Computed values

Calculations on Cl substituting for Se in AgAlGeSe4 (space group I-4) (1 in 20) with GGA-PBEsol yield a total magnetic moment per cell of 1 μB and a largest local magnetic moment (spin contribution) of 0.208 μB.